Computed values

compound; symmetry; system; theory; remark; result
bixbyite In2O3; Ia-3, no. 206; F-F pair (F_i–F_i), charge -1, spin 1/2, about C1 symmetry, nucleus: In with 6 O at 2.11 to 2.24 Å, 4.64 Å from the atom with the most spin; HSE; the sign means little, as η is near 1; "quadrupole coupling eQVzz/h of ¹¹⁵In -103 MHz; field-gradient asymmetry η 0.95"
monoclinic GaInO4Zn; P2/m, no. 10; Ga-Zn pair (Ga_Zn–Zn_Ga), Ga and Zn ordered in rows, charge +1, spin 1/2, about C1 symmetry, nucleus: In with 6 O at 2.15 to 2.21 Å, 4.68 Å from the atom with the most spin; r2SCAN on HSE06 geometries; -; "quadrupole coupling eQVzz/h of ¹¹⁵In 135 MHz; net spin on the atom (in its Voronoi cell) 0.000 electrons"